DFT results

formula & space group & functional & result \\
\hline
AlPdLaN & No. 129 & r2SCAN meta-GGA & 5d-projected electron count per La site in the occupied bands 1.6; centre of gravity of the occupied La 5d states with respect to the Fermi energy -2.95 eV; 4f-projected electron count per La site in the occupied bands 0.2; centre of gravity of the occupied La 4f states with respect to the Fermi energy -2.53 eV; 4d-projected electron count per Pd site in the occupied bands 9.3; centre of gravity of the occupied Pd 4d states with respect to the Fermi energy -3.59 eV \\
La3Cu4Al2 & C2/m & r2SCAN meta-GGA & 3p-projected electron count per Al site in the occupied bands 2.5; centre of gravity of the occupied Al 3p states with respect to the Fermi energy -2.27 eV \\
RbK2RhH6 & Fm-3m & r2SCAN meta-GGA & 1s-projected electron count per H site in the occupied bands 1.3; H 1s-band center vs. VBM (occupied states) -1.86 eV \\
Cu$_3$RhSr$_2$Ge$_4$ & No. 115 & r2SCAN meta-GGA & 4p-projected electron count per Ge site in the occupied bands 3.3; centre of gravity of the occupied Ge 4p states with respect to the Fermi energy -3.00 eV \\
Cs4UO2(PO4)2 & P42/nmc & r2SCAN meta-GGA & 3p-projected electron count per P site in the occupied bands 1.1; P 3p-band center vs. VBM (occupied states) -4.41 eV; 2p-projected electron count per O site in the occupied bands 4.9; O 2p-band center vs. VBM (occupied states) -2.34 eV \\
Pt$_2$ErSi$_2$ & No. 139 & r2SCAN meta-GGA & 5d-projected electron count per Er site in the occupied bands 2.1; centre of gravity of the occupied Er 5d states with respect to the Fermi energy -3.17 eV; 5d-projected electron count per Pt site in the occupied bands 9.0; centre of gravity of the occupied Pt 5d states with respect to the Fermi energy -4.43 eV; 3p-projected electron count per Si site in the occupied bands 3.0; centre of gravity of the occupied Si 3p states with respect to the Fermi energy -4.58 eV \\
potassium disulfide & No. 194 & r2SCAN+rVV10 & 3p-projected electron count per K site in the occupied bands 6.0; K 3p-band center vs. VBM (occupied states) -13.56 eV; 3p-projected electron count per S site in the occupied bands 4.8; S 3p-band center vs. VBM (occupied states) -2.14 eV \\
Hg$_2$Cr$_2$O$_8$·H$_2$O & No. 15 & r2SCAN+rVV10 & 5d-projected electron count per Hg site in the occupied bands 9.8; Hg 5d-band center vs. VBM (occupied states) -4.64 eV; 3d-projected electron count per Cr site in the occupied bands 3.9; Cr 3d-band center vs. VBM (occupied states) -3.72 eV; 2p-projected electron count per O site in the occupied bands 4.8; O 2p-band center vs. VBM (occupied states) -2.53 eV \\
CrCl$_3$·6H$_2$O & No. 167 & r2SCAN+U+rVV10 & 3p-projected electron count per Cl site in the occupied bands 5.6; Cl 3p-band center vs. VBM (occupied states) -0.80 eV \\
Sn$_2$AlTlF$_8$ & No. 2 & r2SCAN meta-GGA & 6s-projected electron count per Tl site in the occupied bands 1.9; Tl 6s-band center vs. VBM (occupied states) -2.96 eV; 6p-projected electron count per Tl site in the occupied bands 0.4; Tl 6p-band center vs. VBM (occupied states) -3.68 eV; 3p-projected electron count per Al site in the occupied bands 0.5; Al 3p-band center vs. VBM (occupied states) -5.38 eV \\
Ba5Al5Sn & P-6m2 & r2SCAN meta-GGA & 5p-projected electron count per Sn site in the occupied bands 4.2; centre of gravity of the occupied Sn 5p states with respect to the Fermi energy -0.87 eV \\
CuK$_2$Rb$_3$As$_2$ & No. 166 & r2SCAN+rVV10 & 4s-projected electron count per As site in the occupied bands 1.8; As 4s-band center vs. VBM (occupied states) -9.24 eV; 4p-projected electron count per As site in the occupied bands 4.7; As 4p-band center vs. VBM (occupied states) -1.02 eV \\
PaNa$_3$Ge$_2$Te$_6$ & No. 12 & r2SCAN+rVV10 & 5s-projected electron count per Te site in the occupied bands 1.7; Te 5s-band center vs. VBM (occupied states) -10.48 eV; 5p-projected electron count per Te site in the occupied bands 4.5; Te 5p-band center vs. VBM (occupied states) -1.88 eV \\
Ga$_5$Co$_2$Zr & No. 139 & r2SCAN meta-GGA & 4d-projected electron count per Zr site in the occupied bands 3.3; centre of gravity of the occupied Zr 4d states with respect to the Fermi energy -2.52 eV; 3d-projected electron count per Co site in the occupied bands 8.0; centre of gravity of the occupied Co 3d states with respect to the Fermi energy -1.71 eV; 4s-projected electron count per Ga site in the occupied bands 1.0; centre of gravity of the occupied Ga 4s states with respect to the Fermi energy -6.97 eV \\
Cu$_2$Pt$_7$Pd$_3$ & No. 10 & r2SCAN meta-GGA & 4d-projected electron count per Pd site in the occupied bands 9.3; centre of gravity of the occupied Pd 4d states with respect to the Fermi energy -2.66 eV; 5d-projected electron count per Pt site in the occupied bands 9.0; centre of gravity of the occupied Pt 5d states with respect to the Fermi energy -3.24 eV; 3d-projected electron count per Cu site in the occupied bands 9.7; centre of gravity of the occupied Cu 3d states with respect to the Fermi energy -2.14 eV \\
C$_{22}$H$_{16}$Cl$_4$CuS$_{18}$ & No. 2 & r2SCAN+rVV10 & 3d-projected electron count per Cu site in the occupied bands 9.4; Cu 3d-band center vs. VBM (occupied states) -2.41 eV; 2p-projected electron count per C site in the occupied bands 3.1; 1s-projected electron count per H site in the occupied bands 0.6; H 1s-band center vs. VBM (occupied states) -6.16 eV; 3p-projected electron count per S site in the occupied bands 3.9 \\
Re$_2$AgTlO$_8$ & No. 12 & r2SCAN+rVV10 & 6s-projected electron count per Tl site in the occupied bands 1.9; Tl 6s-band center vs. VBM (occupied states) -2.36 eV; 6p-projected electron count per Tl site in the occupied bands 0.4; Tl 6p-band center vs. VBM (occupied states) -4.32 eV; 4d-projected electron count per Ag site in the occupied bands 9.9; Ag 4d-band center vs. VBM (occupied states) -1.03 eV \\
AgRhSc$_4$ & No. 216 & r2SCAN meta-GGA & 3d-projected electron count per Sc site in the occupied bands 1.8; centre of gravity of the occupied Sc 3d states with respect to the Fermi energy -1.41 eV; 4d-projected electron count per Rh site in the occupied bands 8.5; centre of gravity of the occupied Rh 4d states with respect to the Fermi energy -2.87 eV; 4d-projected electron count per Ag site in the occupied bands 9.7; centre of gravity of the occupied Ag 4d states with respect to the Fermi energy -5.25 eV \\
Zn$_5$AgCu & No. 123 & r2SCAN meta-GGA & 3d-projected electron count per Cu site in the occupied bands 9.8; centre of gravity of the occupied Cu 3d states with respect to the Fermi energy -3.61 eV; 4d-projected electron count per Ag site in the occupied bands 9.9; centre of gravity of the occupied Ag 4d states with respect to the Fermi energy -5.54 eV; 3d-projected electron count per Zn site in the occupied bands 10; centre of gravity of the occupied Zn 3d states with respect to the Fermi energy -7.64 eV \\
Mn$_3$Ba$_5$O$_{12}$F & No. 176 & r2SCAN+U & 5p-projected electron count per Ba site in the occupied bands 5.9; Ba 5p-band center vs. VBM (occupied states) -11.17 eV; 3d-projected electron count per Mn site in the occupied bands 4.8; Mn 3d-band center vs. VBM (occupied states) -4.34 eV; 2p-projected electron count per O site in the occupied bands 5.0; O 2p-band center vs. VBM (occupied states) -2.92 eV \\
Sn$_2$In$_6$CuCa$_2$ & No. 123 & r2SCAN meta-GGA & 5s-projected electron count per Sn site in the occupied bands 1.6; centre of gravity of the occupied Sn 5s states with respect to the Fermi energy -6.88 eV; 5p-projected electron count per Sn site in the occupied bands 2.8; centre of gravity of the occupied Sn 5p states with respect to the Fermi energy -2.59 eV \\
C$_{12}$H$_{33}$F$_{12}$N$_6$NaO$_{12}$Si$_2$ & No. 2 & r2SCAN+rVV10 & 3p-projected electron count per Si site in the occupied bands 0.6; Si 3p-band center vs. VBM (occupied states) -5.90 eV; 2p-projected electron count per C site in the occupied bands 2.3; C 2p-band center vs. VBM (occupied states) -5.45 eV; 2p-projected electron count per O site in the occupied bands 4.7; O 2p-band center vs. VBM (occupied states) -3.15 eV \\
PuNaI$_4$ & No. 12 & r2SCAN+rVV10 & 6d-projected electron count per Pu site in the occupied bands 2.0; 5f-projected electron count per Pu site in the occupied bands 5.3; Pu 5f-band center vs. VBM (occupied states) -0.56 eV; 5p-projected electron count per I site in the occupied bands 5.3; I 5p-band center vs. VBM (occupied states) -1.92 eV \\
Co3TeO6 & R3 & r2SCAN+U & 3d-projected electron count per Co site in the occupied bands 7.2; Co 3d-band center vs. VBM (occupied states) -2.65 eV; 5s-projected electron count per Te site in the occupied bands 0.7; Te 5s-band center vs. VBM (occupied states) -10.44 eV; 5p-projected electron count per Te site in the occupied bands 1.2; Te 5p-band center vs. VBM (occupied states) -6.40 eV \\
C$_{12}$H$_{13}$N$_3$O$_2$S & No. 2 & r2SCAN+rVV10 & 2p-projected electron count per N site in the occupied bands 3.8; N 2p-band center vs. VBM (occupied states) -5.13 eV; 3p-projected electron count per S site in the occupied bands 1.4; S 3p-band center vs. VBM (occupied states) -7.87 eV \\
FeCoSi2 & Cm & r2SCAN meta-GGA & 3d-projected electron count per Fe site in the occupied bands 7.2; centre of gravity of the occupied Fe 3d states with respect to the Fermi energy -2.04 eV; 3d-projected electron count per Co site in the occupied bands 8.0; centre of gravity of the occupied Co 3d states with respect to the Fermi energy -2.38 eV; 3p-projected electron count per Si site in the occupied bands 2.8; centre of gravity of the occupied Si 3p states with respect to the Fermi energy -5.40 eV \\
ZnRh$_3$Ca$_3$ & No. 63 & r2SCAN meta-GGA & 4d-projected electron count per Rh site in the occupied bands 8.8; centre of gravity of the occupied Rh 4d states with respect to the Fermi energy -1.89 eV; 3d-projected electron count per Zn site in the occupied bands 10; centre of gravity of the occupied Zn 3d states with respect to the Fermi energy -6.92 eV \\
OsMg$_2$RaH$_8$ & No. 131 & r2SCAN meta-GGA & 5d-projected electron count per Os site in the occupied bands 7.6; Os 5d-band center vs. VBM (occupied states) -1.29 eV; 1s-projected electron count per H site in the occupied bands 1.4; H 1s-band center vs. VBM (occupied states) -3.16 eV \\
Pd9AgSb2 & P4/mmm & r2SCAN meta-GGA & 5p-projected electron count per Sb site in the occupied bands 3.0; centre of gravity of the occupied Sb 5p states with respect to the Fermi energy -4.83 eV \\
SrPuO2(SeO3)2 & P-1 & r2SCAN+U & 6d-projected electron count per Pu site in the occupied bands 1.5; Pu 6d-band center vs. VBM (occupied states) -3.89 eV; 5f-projected electron count per Pu site in the occupied bands 4.8; Pu 5f-band center vs. VBM (occupied states) -2.18 eV; 4p-projected electron count per Se site in the occupied bands 2.1; Se 4p-band center vs. VBM (occupied states) -4.49 eV \\
C$_4$H$_{12}$Cl$_4$N$_2$Pt & No. 64 & r2SCAN+rVV10 & 2p-projected electron count per N site in the occupied bands 3.3; N 2p-band center vs. VBM (occupied states) -8.04 eV; 1s-projected electron count per H site in the occupied bands 0.6; H 1s-band center vs. VBM (occupied states) -6.35 eV; 5d-projected electron count per Pt site in the occupied bands 8.6; Pt 5d-band center vs. VBM (occupied states) -1.63 eV \\
AlInLi$_2$Te$_4$ & No. 82 & r2SCAN+rVV10 & 5s-projected electron count per In site in the occupied bands 1.1; In 5s-band center vs. VBM (occupied states) -5.54 eV; 5p-projected electron count per In site in the occupied bands 1.7; 3p-projected electron count per Al site in the occupied bands 1.8; 5s-projected electron count per Te site in the occupied bands 1.7; Te 5s-band center vs. VBM (occupied states) -10.33 eV \\